DFT results

Crystal; Space group; Theory; Formation energy per atom [eV atom⁻¹]
Sc4CoGe8; Pmm2; r2SCAN; -0.54